Pd3S4 (palladium sulfide) in Fd-3m, Pd_i⁰ center, 56-atom cell, S-rich growth conditions
functional: r2SCAN
remark: doubtful
defect formation enthalpy ΔHf: 1.49 eV

CaCoNiSi2 (calcium cobalt nickel silicide) in I-4m2, V_Ca⁰ center, 25-atom cell, chemical potentials of the pure elements
functional: OFR2
remark: doubtful: it includes the strain energy of another functional's geometry
defect formation enthalpy ΔHf: 3.44 eV

Bi2Ge2STe4 in R3m, S_Te⁰ center (next to 3 Bi), 36-atom cell, chemical potentials of the pure elements
functional: HSE06
remark: doubtful: it includes the strain energy of another functional's geometry
defect formation enthalpy ΔHf: -0.02 eV

Ag6InAl in R-3, neutral In-on-Al antisite, 32-atom cell, from the pure elements
functional: r2SCAN
defect formation enthalpy ΔHf: -0.21 eV